Calculated properties

Br4 Eu1 Rb2 (Pbam) / r2SCAN+rVV10 / mean electron effective mass: 0.42 electron masses
KCoCl3 (P63/mmc) / r2SCAN+U / mean electron effective mass: 40.00 electron masses
At1 Br3 In4 (Cmmm) / r2SCAN+rVV10 / mean electron effective mass: 0.30 electron masses
Ca1 O4 Rb6 (P63mc) / r2SCAN / mean electron effective mass: 0.55 electron masses